First-principles data

LC-ωPBE-D3(BJ)/SMD//B3LYP-D4 predicts that the aqueous reaction in which F⁻ breaks the Ge-Ge bond of the Ge model cluster GeH2(GeH3)-GeH3 (no additional explicit waters, 1 M etchant, direct pathway without adduct formation) (remark: this method missed its lab check; rough, as its top isn't a saddle; with so few waters the barrier may be far off; ωB97M-V's barriers for Ge and SiGe are far above those from measured etch rates) has a Gibbs free energy barrier at 25 °C (largest rise from the reactants or any preceding minimum) of 84.8 kJ mol⁻¹ and a base-10 logarithm of the per-bond Eyring rate in s⁻¹ at 25 °C and an etchant concentration of 1 mol L⁻¹ of -2.1.

PBE0-D3(BJ)/SMD//B3LYP-D4 gives Si-H bond oxidation by ClO⁻ in water (Si cluster model Si(SiH3)2(OH)-H) (3 extra explicit H2O, [etchant] = 1 M, multistep oxidation pathway) (remark: this method missed its lab check; only the oxidant's O transfer was searched, and its Cl transfer may be much faster) a Gibbs free energy barrier at 25 °C (largest rise from the reactants or any preceding minimum) of 54.8 kJ mol⁻¹ and a base-10 logarithm of the per-bond Eyring rate in s⁻¹ at 25 °C and an etchant concentration of 1 mol L⁻¹ of 3.2.

LC-ωPBE-D3(BJ)/SMD//B3LYP-D4 predicts that the Si(OH)2F-GeH3 + H2O2 reaction in water (Si–Ge bond oxidation, cluster model of SiGe) (3 extra explicit H2O, [etchant] = 1 M, multistep oxidation pathway) (remark: this method missed its lab check; ωB97M-V's barriers for Ge and SiGe are far above those from measured etch rates) has a Gibbs free energy barrier at 25 °C (largest rise from the reactants or any preceding minimum) of 105.4 kJ mol⁻¹ and a base-10 logarithm of the per-bond Eyring rate in s⁻¹ at 25 °C and an etchant concentration of 1 mol L⁻¹ of -5.7.

ωB97M-V/SMD//B3LYP-D4 gives aqueous-phase scission of the tungsten–oxygen bond in WO2(OH)-OWO2OH (a molecular model for WO3) by the F⁻ ion (plus 3 explicit H2O, etchant conc. 1 M, route beginning with attachment of the incoming group to the metal) (remark: this method missed its lab check; rough, as its top isn't a saddle; the metal has fewer neighbors than in many solids, so may react far more easily than its film; the metal may hold too few waters; ωB97M-V's barriers on metals are below measured ones; forms with a further bridge, which can be much lower, were left out) a Gibbs free energy barrier at 25 °C (largest rise from the reactants or any preceding minimum) of 33.2 kJ mol⁻¹ and a base-10 logarithm of the per-bond Eyring rate in s⁻¹ at 25 °C and an etchant concentration of 1 mol L⁻¹ of 7.0.

ωB97M-V/C-PCM//B3LYP-D4 gives the aqueous cleavage of the Si-N bond of Si(NHSiH3)3-NH2 (a cluster model of silicon nitride) by H2SO4 (3 further explicit waters, etchant at 1 mol/L, its parts already together, an alternative to the lowest path found, associative path) (remark: this method missed its lab check; rough, as a constrained structure stands in for a saddle; ωB97M-V's Si-N barriers are far below those from measured etch rates) a Gibbs free energy barrier at 25 °C (largest rise from the reactants or any preceding minimum) of 77.8 kJ mol⁻¹.

LC-ωPBE-D3(BJ)/SMD//B3LYP-D4 predicts that the aqueous cleavage of the Si-O bond of Si(OH)2F-OSi(OH)3 (a cluster model of SiO2) by HF (4 further explicit waters, etchant at 1 mol/L, an alternative to the lowest path found, associative path) (remark: this method missed its lab check) has a Gibbs free energy barrier at 25 °C (largest rise from the reactants or any preceding minimum) of 45.6 kJ mol⁻¹.

r2SCAN-D4/SMD//B3LYP-D4 gives the Si–N bond-breaking reaction between HF2⁻ and a cluster mimicking silicon nitride (Si(OH)3-NHSiH3) under aqueous conditions (2 additional explicit water molecules, 1 M etchant, associative mechanism) (remark: this method missed its lab check; ωB97M-V's Si-N barriers are far below those from measured etch rates) a Gibbs free energy barrier at 25 °C (largest rise from the reactants or any preceding minimum) of 44.0 kJ mol⁻¹ and a base-10 logarithm of the per-bond Eyring rate in s⁻¹ at 25 °C and an etchant concentration of 1 mol L⁻¹ of 5.1.

ωB97M-V/C-PCM//B3LYP-D4 predicts that the Si–N bond-breaking reaction between OH⁻ and a cluster mimicking silicon nitride (Si(OH)3-NHSiH3) under aqueous conditions (no extra explicit H2O, [etchant] = 1 M, associative mechanism) (remark: this method missed its lab check; with so few waters the barrier may be far off; ωB97M-V's Si-N barriers are far below those from measured etch rates) has a Gibbs free energy barrier at 25 °C (largest rise from the reactants or any preceding minimum) of 59.2 kJ mol⁻¹ and a base-10 logarithm of the per-bond Eyring rate in s⁻¹ at 25 °C and an etchant concentration of 1 mol L⁻¹ of 2.4.

ωB97M-V/C-PCM//B3LYP-D4 gives the aqueous oxidation of the SiF-Si back bond at a corner site of an H-capped Si10 cluster modelling silicon (111), by ClO⁻ (3 extra explicit H2O, [etchant] = 1 M, multistep oxidation pathway) (remark: this method missed its lab check; the vibrations don't confirm a saddle; only the oxidant's O transfer was searched, and its Cl transfer may be much faster) a Gibbs free energy barrier at 25 °C (largest rise from the reactants or any preceding minimum) of 41.0 kJ mol⁻¹ and a base-10 logarithm of the per-bond Eyring rate in s⁻¹ at 25 °C and an etchant concentration of 1 mol L⁻¹ of 5.6.

LC-ωPBE-D3(BJ)/SMD//B3LYP-D4 predicts that OH⁻ attack on a Hf(OH)F2-OHf(OH)3 cluster representing HfO2 with Hf–O bond rupture in aqueous medium (with 3 extra water molecules treated explicitly, 1 mol L⁻¹ etchant, via hydrolysis) (remark: this method missed its lab check; the metal has fewer neighbors than in many solids, so may react far more easily than its film; the metal may hold too few waters; ωB97M-V's barriers on metals are below measured ones; forms with a further bridge, which can be much lower, were left out) has a Gibbs free energy barrier at 25 °C (largest rise from the reactants or any preceding minimum) of 66.1 kJ mol⁻¹ and a base-10 logarithm of the per-bond Eyring rate in s⁻¹ at 25 °C and an etchant concentration of 1 mol L⁻¹ of 1.2.

r2SCAN-D4/SMD//B3LYP-D4 gives the aqueous cleavage of the Si-C bond of Si(OH)2F-CH2SiH3 (a cluster model of SiC or SiCO) by water (helped by NH3) (3 additional explicit water molecules, 1 M etchant, associative mechanism) (remark: this method missed its lab check) a Gibbs free energy barrier at 25 °C (largest rise from the reactants or any preceding minimum) of 116.1 kJ mol⁻¹ and a base-10 logarithm of the per-bond Eyring rate in s⁻¹ at 25 °C and an etchant concentration of 1 mol L⁻¹ of -7.5.

r2SCAN-D4/SMD//B3LYP-D4 gives H3PO4(aq) cleavage of Si-O in Si(CH2NH2)(OH)2-OSiH3, a model cluster for a low-k film or a monolayer of silane (3 additional explicit water molecules, 1 M etchant, associative mechanism) (remark: this method missed its lab check) a Gibbs free energy barrier at 25 °C (largest rise from the reactants or any preceding minimum) of 49.5 kJ mol⁻¹ and a base-10 logarithm of the per-bond Eyring rate in s⁻¹ at 25 °C and an etchant concentration of 1 mol L⁻¹ of 4.1.

r2SCAN-D4/SMD//B3LYP-D4 gives the aqueous cleavage of the Si-N bond of Si(OH)3-N(SiH3)2 (a cluster model of silicon nitride) by water (helped by acetic acid) (3 further explicit waters, etchant at 1 mol/L, associative path) (remark: this method missed its lab check; ωB97M-V's Si-N barriers are far below those from measured etch rates) a Gibbs free energy barrier at 25 °C (largest rise from the reactants or any preceding minimum) of 72.0 kJ mol⁻¹ and a base-10 logarithm of the per-bond Eyring rate in s⁻¹ at 25 °C and an etchant concentration of 1 mol L⁻¹ of 0.2.

ωB97M-V/SMD//B3LYP-D4 gives Si-H bond oxidation by ClO⁻ in water (Si cluster model Si(SiH3)2F-H) (3 extra explicit H2O, [etchant] = 1 M, multistep oxidation pathway) (remark: this method missed its lab check; only the oxidant's O transfer was searched, and its Cl transfer may be much faster) a Gibbs free energy barrier at 25 °C (largest rise from the reactants or any preceding minimum) of 58.7 kJ mol⁻¹, a base-10 logarithm of the per-bond Eyring rate in s⁻¹ at 25 °C and an etchant concentration of 1 mol L⁻¹ of 2.5 and a dilute-limit log k at 25 °C (k = second-order Eyring rate constant per bond in M⁻¹ s⁻¹) of 3.3.